Calculated properties

GGA-PBEsol run on Sc4YN5 (space group I4/mmm) finished: unit-cell edge length a = 3.232 angstrom, cell length c = 22.74 angstrom, calculated density = 4.737 g/cm^3, average nearest-neighbour interatomic distance = 2.213 angstrom, minimum first-shell distance around N = 2.194 angstrom, longest N–neighbour distance in the first coordination sphere = 2.384 angstrom
LDA run on CdTe, [110], [001] shear strain component = +3% finished: lowest zone-centre optic mode frequency (negative when imaginary) = 150.4 cm-1